At the r2SCAN+rVV10 level, beta-vanadium pentoxide [P2_1/m, No. 11] shows a valence band DOS mass of 5.2 m_0, a 300 K effective density of valence-band states NV of 2.9e+20 cm^-3 and a splitting of the top two valence bands of 0.00 eV.
According to r2SCAN+rVV10, InGeF5 [C2/m, No. 12] has a valence band DOS mass of 4.3 m_0, a 300 K effective density of valence-band states NV of 2.2e+20 cm^-3 and a splitting of the top two valence bands of 2.38 eV.
At the r2SCAN+rVV10 level, C8H6CdCl2N4 [Cmcm] shows a valence band DOS mass of 5.8 m_0, a 300 K effective density of valence-band states NV of 3.5e+20 cm^-3 and a splitting of the top two valence bands of 0.03 eV.
According to r2SCAN meta-GGA, Ca(OH)At [C2/m] has a valence band DOS mass of 1.6 m_0, a 300 K effective density of valence-band states NV of 5.3e+19 cm^-3 and a splitting of the top two valence bands of 0.31 eV.
At the r2SCAN+rVV10 level, AlHTe [P1, No. 1] shows a valence band DOS mass of 4.4 m_0, a 300 K effective density of valence-band states NV of 2.3e+20 cm^-3 and a splitting of the top two valence bands of 0.49 eV.
At the r2SCAN+rVV10 level, AgSbSCl2 [Cmcm] shows a valence band DOS mass of 1.6 m_0, a 300 K effective density of valence-band states NV of 4.8e+19 cm^-3 and a splitting of the top two valence bands of 0.33 eV.
According to r2SCAN+rVV10, CuHPO3·2H2O [P2_1/c, No. 14] has a valence band DOS mass of 12 m_0, a 300 K effective density of valence-band states NV of 1e+21 cm^-3 and a spacing between the uppermost valence band and the next one of like spin of 0.00 eV.
According to r2SCAN+rVV10, HgLiCl3 [Cmc2_1, No. 36] has a valence band DOS mass of 3.7 m_0, a 300 K effective density of valence-band states NV of 1.8e+20 cm^-3 and a splitting of the top two valence bands of 0.00 eV.
At the r2SCAN+rVV10 level, Nd[B(OH)4](SO4)·2H2O [P2_1/m, No. 11] shows a valence band DOS mass of 13 m_0, a 300 K effective density of valence-band states NV of 1.2e+21 cm^-3 and a splitting of the top two valence bands of 0.00 eV.
According to r2SCAN+rVV10, NpSeI [Pmmn] has a valence band DOS mass of 3.8 m_0, a 300 K effective density of valence-band states NV of 1.8e+20 cm^-3 and a spacing between the uppermost valence band and the next one of like spin of 0.00 eV.
According to r2SCAN+rVV10, CeTe2Br2 [C2/m, No. 12] has a valence band DOS mass of 6.2 m_0, a 300 K effective density of valence-band states NV of 3.9e+20 cm^-3 and a spacing between the uppermost valence band and the next one of like spin of 0.00 eV.
At the r2SCAN+rVV10 level, InBr2F [Immm] shows a valence band DOS mass of 6.1 m_0, a 300 K effective density of valence-band states NV of 3.8e+20 cm^-3 and a splitting of the top two valence bands of 0.06 eV.
According to r2SCAN+rVV10, Ta3SBr7 [Cm] has a valence band DOS mass of 13 m_0, a 300 K effective density of valence-band states NV of 1.1e+21 cm^-3 and a splitting of the top two valence bands of 0.01 eV.
At the r2SCAN+rVV10 level, C6H13N3O11P2Zn2 [P-1] shows a valence band DOS mass of 14 m_0, a 300 K effective density of valence-band states NV of 1.3e+21 cm^-3 and a splitting of the top two valence bands of 0.00 eV.
At the r2SCAN+U+rVV10 level, FeNaBr3 [Ama2, No. 40] shows a valence band DOS mass of 10 m_0, a 300 K effective density of valence-band states NV of 8e+20 cm^-3 and a spacing between the uppermost valence band and the next one of like spin of 0.04 eV.
At the r2SCAN+U+rVV10 level, Mo2TlO2Cl7 [Pmmn, No. 59] shows a valence band DOS mass of 7.5 m_0, a 300 K effective density of valence-band states NV of 5.2e+20 cm^-3 and a spacing between the uppermost valence band and the next one of like spin of 0.11 eV.
According to r2SCAN+rVV10, PaCu2Li2Te4 [C2/m, No. 12] has a valence band DOS mass of 1.6 m_0, a 300 K effective density of valence-band states NV of 4.9e+19 cm^-3 and a spacing between the uppermost valence band and the next one of like spin of 0.30 eV.
At the r2SCAN+rVV10 level, PaAsS4 [C2, No. 5] shows a valence band DOS mass of 2.1 m_0, a 300 K effective density of valence-band states NV of 7.7e+19 cm^-3 and a splitting of the top two valence bands of 0.72 eV.
According to r2SCAN+rVV10, C12H14Cl2I4N2Pb [P2_1/c, No. 14] has a valence band DOS mass of 1.2 m_0, a 300 K effective density of valence-band states NV of 3.2e+19 cm^-3 and a splitting of the top two valence bands of 0.31 eV.
According to r2SCAN+rVV10, SnCdBr4 [C2/m, No. 12] has a valence band DOS mass of 0.98 m_0, a 300 K effective density of valence-band states NV of 2.4e+19 cm^-3 and a splitting of the top two valence bands of 1.38 eV.
At the r2SCAN+rVV10 level, Pb2SrI6 [C2/m, No. 12] shows a valence band DOS mass of 3.4 m_0, a 300 K effective density of valence-band states NV of 1.6e+20 cm^-3 and a splitting of the top two valence bands of 0.01 eV.
At the r2SCAN+U+rVV10 level, Sn2CrF6 [P-1, No. 2] shows a valence band DOS mass of 14 m_0, a 300 K effective density of valence-band states NV of 1.3e+21 cm^-3 and a spacing between the uppermost valence band and the next one of like spin of 0.64 eV.
At the r2SCAN+rVV10 level, NaSbI4 [C2/m] shows a valence band DOS mass of 4.4 m_0, a 300 K effective density of valence-band states NV of 2.3e+20 cm^-3 and a splitting of the top two valence bands of 0.06 eV.
According to r2SCAN+rVV10, HoCl2F [Immm] has a valence band DOS mass of 4.8 m_0, a 300 K effective density of valence-band states NV of 2.7e+20 cm^-3 and a splitting of the top two valence bands of 0.06 eV.
At the r2SCAN+rVV10 level, C17H11NdO11 [P-1, No. 2] shows a valence band DOS mass of 9.2 m_0, a 300 K effective density of valence-band states NV of 7.1e+20 cm^-3 and a splitting of the top two valence bands of 0.00 eV.
At the r2SCAN+U+rVV10 level, NaMnGe2Cl8 [P-1] shows a valence band DOS mass of 4.1 m_0, a 300 K effective density of valence-band states NV of 2.1e+20 cm^-3 and a spacing between the uppermost valence band and the next one of like spin of 0.03 eV.
At the r2SCAN+rVV10 level, AgBr5 [P2_1/m, No. 11] shows a valence band DOS mass of 2.2 m_0, a 300 K effective density of valence-band states NV of 8.2e+19 cm^-3 and a splitting of the top two valence bands of 0.10 eV.
According to r2SCAN+U+rVV10, TiAuF6 [C2/m, No. 12] has a valence band DOS mass of 14 m_0, a 300 K effective density of valence-band states NV of 1.4e+21 cm^-3 and a spacing between the uppermost valence band and the next one of like spin of 0.53 eV.
According to r2SCAN+rVV10, LiCuCl4 [P21/c] has a valence band DOS mass of 11 m_0, a 300 K effective density of valence-band states NV of 9e+20 cm^-3 and a splitting of the top two valence bands of 0.00 eV.
At the r2SCAN+rVV10 level, C2H2CdIN3S [Pbcn, No. 60] shows a valence band DOS mass of 12 m_0, a 300 K effective density of valence-band states NV of 1.1e+21 cm^-3 and a splitting of the top two valence bands of 0.00 eV.
According to r2SCAN+rVV10, C5H7AgO2 [P21/c] has a valence band DOS mass of 6.4 m_0, a 300 K effective density of valence-band states NV of 4.1e+20 cm^-3 and a splitting of the top two valence bands of 0.04 eV.
At the r2SCAN+U+rVV10 level, MnIBr [P21/c] shows a valence band DOS mass of 3.5 m_0, a 300 K effective density of valence-band states NV of 1.6e+20 cm^-3 and a spacing between the uppermost valence band and the next one of like spin of 0.00 eV.